Computed values

We ran r2SCAN meta-GGA on Mg₅Al₂ (No. 72) and found that its ε_1 at 633 nm is -33 and its imaginary part of the dielectric function at 633 nm is 33.

We ran r2SCAN meta-GGA on Mg₂TiRh₃ (No. 123) and found that its ε_1 at 633 nm is -1.8 and its imaginary part of the dielectric function at 633 nm is 16.